First-principles data

r2SCAN with half a core hole run on amorphous In-Ga-Zn oxide (In:Ga:Zn = 4:1:1), O atom (neighbours In at 2.12 Å (which has 6 O), In at 2.15 Å (4 O), In at 2.22 Å (6 O), In at 2.33 Å (5 O); 2.38 Å from the defect) at an O vacancy (charge 0; the missing O was bonded to 4 In; nearest metals In at 1.6 Å, In at 1.9 Å, In at 2.0 Å, In at 2.7 Å and In at 3.6 Å), 1 eV broadening, energy scale calibrated to ZnO's measured peak (remark: not checked against measurements; a learned potential made the glass) finished: O K-edge XAS peak cross-section (1st of 2 peaks) = 0.89 Mb, absolute height of the 2nd of 2 peaks in the oxygen K-edge absorption spectrum = 1.31 Mb